First-principles data

- Mg3Te2Cl2 (I213): PBEsol+D3 Poisson's ratio (Hill) 0.374, longitudinal sound velocity vl (polycrystalline) 3.717 km s⁻¹, S-wave velocity of the polycrystalline material 1.666 km s⁻¹, elastic-constant Debye temperature TD 193.9 K
- InIr₇ (Fm3̄m): LDA Poisson's ratio (Hill) 0.273, longitudinal sound velocity vl (polycrystalline) 5.361 km s⁻¹, S-wave velocity of the polycrystalline material 2.995 km s⁻¹, elastic-constant Debye temperature TD 407.5 K
- CoSnGe (F4̄3m): SOGGA Poisson's ratio (Hill) 0.365, longitudinal sound velocity vl (polycrystalline) 4.610 km s⁻¹, S-wave velocity of the polycrystalline material 2.124 km s⁻¹, elastic-constant Debye temperature TD 279.0 K
- Rh₇V (Fm3̄m): HSE06 Poisson's ratio (Hill) 0.243, longitudinal sound velocity vl (polycrystalline) 6.679 km s⁻¹, S-wave velocity of the polycrystalline material 3.890 km s⁻¹, elastic-constant Debye temperature TD 541.5 K
- MnZrCa₂O₆ (Fm3̄m): PBEsol (remark: not the ground state) Poisson's ratio (Hill) 0.375
- Cu7Te (Fm-3m): PBEsol Poisson's ratio (Hill) 0.394, longitudinal sound velocity vl (polycrystalline) 4.399 km s⁻¹, S-wave velocity of the polycrystalline material 1.841 km s⁻¹, elastic-constant Debye temperature TD 264.5 K
- AlBa₂AsO₆ (Fm3̄m): PBEsol Poisson's ratio (Hill) 0.237, longitudinal sound velocity vl (polycrystalline) 6.760 km s⁻¹, S-wave velocity of the polycrystalline material 3.966 km s⁻¹, elastic-constant Debye temperature TD 576.9 K
- Zn2ZrO4 (Fd-3m): PBEsol Poisson's ratio (Hill) 0.381, longitudinal sound velocity vl (polycrystalline) 6.240 km s⁻¹, S-wave velocity of the polycrystalline material 2.738 km s⁻¹, elastic-constant Debye temperature TD 405.7 K
- MnFe7N2 (I4/mmm): PBEsol (remark: doubtful) Poisson's ratio (Hill) 0.261, longitudinal sound velocity vl (polycrystalline) 6.516 km s⁻¹, S-wave velocity of the polycrystalline material 3.704 km s⁻¹, elastic-constant Debye temperature TD 567.1 K
- IrGa2 (Immm): PBEsol Poisson's ratio (Hill) 0.289, longitudinal sound velocity vl (polycrystalline) 4.912 km s⁻¹, S-wave velocity of the polycrystalline material 2.676 km s⁻¹, elastic-constant Debye temperature TD 367.2 K
- SnZnTi₆ (Pm3̄): HSEsol Poisson's ratio (Hill) 0.266, longitudinal sound velocity vl (polycrystalline) 6.159 km s⁻¹, S-wave velocity of the polycrystalline material 3.477 km s⁻¹, elastic-constant Debye temperature TD 452.8 K
- InY₃N (Pm3̄m): AM05 Poisson's ratio (Hill) 0.198, longitudinal sound velocity vl (polycrystalline) 5.509 km s⁻¹, S-wave velocity of the polycrystalline material 3.379 km s⁻¹, elastic-constant Debye temperature TD 397.8 K
- SnGaYAg (Pmmm): PBEsol Poisson's ratio (Hill) 0.282, longitudinal sound velocity vl (polycrystalline) 4.164 km s⁻¹, S-wave velocity of the polycrystalline material 2.293 km s⁻¹, elastic-constant Debye temperature TD 276.8 K
- antiperovskite InLa₃O: r²SCAN Poisson's ratio (Hill) 0.260, longitudinal sound velocity vl (polycrystalline) 4.230 km s⁻¹, S-wave velocity of the polycrystalline material 2.409 km s⁻¹, elastic-constant Debye temperature TD 268.2 K
- Nb₃HfCN₃ (Pm3̄m): HSE03 Poisson's ratio (Hill) 0.273, longitudinal sound velocity vl (polycrystalline) 7.527 km s⁻¹, S-wave velocity of the polycrystalline material 4.204 km s⁻¹, elastic-constant Debye temperature TD 628.1 K
- GaZr₃ (Pm3̄n): r²SCAN Poisson's ratio (Hill) 0.274, longitudinal sound velocity vl (polycrystalline) 5.114 km s⁻¹, S-wave velocity of the polycrystalline material 2.854 km s⁻¹, elastic-constant Debye temperature TD 344.0 K
- BiBaK (F4̄3m): PET-MAD-S 1.6 (machine-learned potential) Poisson's ratio (Hill) 0.268, longitudinal sound velocity vl (polycrystalline) 2.715 km s⁻¹, S-wave velocity of the polycrystalline material 1.528 km s⁻¹, elastic-constant Debye temperature TD 138.5 K
- pseudocubic Si3P4 (P-43m): vdW-DF Poisson's ratio (Hill) 0.177, longitudinal sound velocity vl (polycrystalline) 7.367 km s⁻¹, S-wave velocity of the polycrystalline material 4.614 km s⁻¹, elastic-constant Debye temperature TD 557.6 K
- PtHfBa₂O₆ (Fm3̄m): r²SCAN Poisson's ratio (Hill) 0.262, longitudinal sound velocity vl (polycrystalline) 5.919 km s⁻¹, S-wave velocity of the polycrystalline material 3.363 km s⁻¹, elastic-constant Debye temperature TD 465.3 K
- CuPdScY (Amm2): PBEsol Poisson's ratio (Hill) 0.363, longitudinal sound velocity vl (polycrystalline) 4.398 km s⁻¹, S-wave velocity of the polycrystalline material 2.040 km s⁻¹, elastic-constant Debye temperature TD 254.3 K
- IrCoTa₂Zr₂Si₄ (C222): PBEsol Poisson's ratio (Hill) 0.395, longitudinal sound velocity vl (polycrystalline) 5.008 km s⁻¹, S-wave velocity of the polycrystalline material 2.087 km s⁻¹, elastic-constant Debye temperature TD 279.6 K
- ZrYF₆ (Fm3̄m): PBEsol Poisson's ratio (Hill) 0.379
- MnNbRb₂F₆ (Fm3̄m): PBEsol Poisson's ratio (Hill) 0.404, longitudinal sound velocity vl (polycrystalline) 4.403 km s⁻¹, S-wave velocity of the polycrystalline material 1.766 km s⁻¹, elastic-constant Debye temperature TD 238.2 K
- antiperovskite GaCr₃N: r²SCAN Poisson's ratio (Hill) 0.299, longitudinal sound velocity vl (polycrystalline) 7.638 km s⁻¹, S-wave velocity of the polycrystalline material 4.092 km s⁻¹, elastic-constant Debye temperature TD 611.7 K
- BeO₂ (Pa3̄): PBEsol Poisson's ratio (Hill) 0.187, longitudinal sound velocity vl (polycrystalline) 11.22 km s⁻¹, S-wave velocity of the polycrystalline material 6.964 km s⁻¹, elastic-constant Debye temperature TD 1225 K
- NbGaO₄ (F4̄3m): BLYP Poisson's ratio (Hill) 0.404, longitudinal sound velocity vl (polycrystalline) 6.579 km s⁻¹, S-wave velocity of the polycrystalline material 2.635 km s⁻¹, elastic-constant Debye temperature TD 299.0 K
- ScCdAu4 (F-43m): PBEsol Poisson's ratio (Hill) 0.398, longitudinal sound velocity vl (polycrystalline) 3.530 km s⁻¹, S-wave velocity of the polycrystalline material 1.455 km s⁻¹, elastic-constant Debye temperature TD 184.4 K
- TaTiK₂O₆ (Fm3̄m): HSE06 Poisson's ratio (Hill) 0.246, longitudinal sound velocity vl (polycrystalline) 7.862 km s⁻¹, S-wave velocity of the polycrystalline material 4.561 km s⁻¹, elastic-constant Debye temperature TD 652.0 K
- Al₄NbZr (F4̄3m): HSE06 Poisson's ratio (Hill) 0.206, longitudinal sound velocity vl (polycrystalline) 7.407 km s⁻¹, S-wave velocity of the polycrystalline material 4.506 km s⁻¹, elastic-constant Debye temperature TD 581.5 K
- Cu₃SbTe₄ (P4̄3m): SevenNet-0 (machine-learned potential) Poisson's ratio (Hill) 0.417, longitudinal sound velocity vl (polycrystalline) 3.037 km s⁻¹, S-wave velocity of the polycrystalline material 1.143 km s⁻¹, elastic-constant Debye temperature TD 125.6 K
- TcLiF₆ (Fm3̄m): AM05 Poisson's ratio (Hill) 0.283, longitudinal sound velocity vl (polycrystalline) 4.010 km s⁻¹, S-wave velocity of the polycrystalline material 2.207 km s⁻¹, elastic-constant Debye temperature TD 296.0 K
- InLa₇ (Fm3̄m): PBEsol Poisson's ratio (Hill) 0.253, longitudinal sound velocity vl (polycrystalline) 2.957 km s⁻¹, S-wave velocity of the polycrystalline material 1.701 km s⁻¹, elastic-constant Debye temperature TD 177.8 K